{"formula": "Si(100)-2×1 surface saturated with H–Si–Si–OH dimers, all oriented the same way within a row", "case": "S atom (in F2S, which has no bond to the surface; bonded to 2 F; accepting an H bond from O) of reacted SF4 (split into F2S (with no bond to the surface) and 2 × F (on Si)), coverage 0.85 per nm²", "xc": "HSE06 ΔSCF on r2SCAN+rVV10 geometries", "remark": "not checked against measurements; the surface is metastable, as it has a lower form; other products may be lower; less sure, as electrons probably drifted into a level that the hole pulls down; a charge-transfer final state, so the main line may lie higher", "sulfur 2p3/2 core-electron binding energy shift (ΔCEBE) from S bonded to 4 F in gaseous SF4 [eV]": -6.84}
{"formula": "bare GaN(10-10)", "case": "S atom (bonded to H and C, and to Ga of the surface) of intact adsorbed EtSH, coverage 1.01 per nm²", "xc": "PBEsol ΔSCF on r2SCAN+rVV10 geometries", "remark": "not checked against measurements; at best metastable, as a reacted form is lower", "ΔBE(S 2p3/2) vs. S bonded to H and C in EtSH(g) [eV]": 0.15}